* FeAlB in Cmcm, no. 63: r2SCAN shear modulus μ 108 GPa, modulus of elasticity 269 GPa
* Zr4Pt2N in Fd-3m, (210) surface: r2SCAN surface energy σ 2.20 J/m²
* TlBC$_{4}$N$_{4}$ (121) surface in I4$_{1}$/a, no. 88: r2SCAN+rVV10 surface energy σ 0.24 J/m²
* Ba$_{2}$ErBiO$_{6}$ in C2/m, no. 12, Bi-site Ir: r2SCAN, against HSE06's band edges (remark: 4f levels left out) depth of the donor charge transition level from the CBM 1.44 eV, acceptor level above the VBM 2.85 eV, trap depth of the deepest defect level, relative to the nearest band edge 1.44 eV